Simulation summary

compound & symmetry & functional & remark & formation energy [eV per atom] \\
\hline
Al$_4$B$_2$As$_3$Sb$_3$ & Cm & HSE06 & doubtful: it includes the strain energy of another functional's geometry & -0.12 \\
TaV$_2$Rh$_3$Ni$_6$ & C2/m & HSE06 & - & -0.31 \\
In$_2$Ga$_4$P$_5$As & P3m1 & PBEsol+D3(BJ) & - & -0.25 \\
RhCoP & P4/nmm & LDA & doubtful: it includes the strain energy of another functional's geometry & -0.74 \\